First-principles data

compound, symmetry, case, method, theoretical band gap [eV], experimental value
NbO6Zr2, "P-3m1, No. 164", "+3% biaxial strain in (0001), no Poisson relaxation", PBE, 0.00, -
boron nitride, -, sheet, HSE06@PBE, 5.62, -
TaTiRu2, P4/mmm, -3% biaxial strain in the (100) plane, LAK, 0.00, -
NaLiTa2O6, R32, +3% uniaxial strain along [1-100], HSE06@PBE, 4.69, -
ordered Sn0.25Si0.5Ge0.25O2, "C2, No. 5", uniaxial strain ε = +2.4% along [010], HSE06, 5.31, -
Hf2N3Nb, "Immm, No. 71", -, LAK, 0.00, -
Al2AsBi, "P-4m2, No. 115", -, SCAN, 0.47, -
Mo2N3Ti, "P2/m, No. 10", -, rSCAN, 0.00, -
MgOP4Sc4, "P-43m, No. 215", -, HSE03, 0.49, -
cubic calcium stannate, -, -, HSE06@PBE, 3.06, "CaSnO3 (perovskite, Pnma): optical gap = 4.44 eV"
W3MoSe7Te, P3m1, "+3% uniaxial strain along [1-100], other dimensions held", LDA, 0.48, -
GeSi5, "I-4m2, No. 119", -, PBE, 0.57, -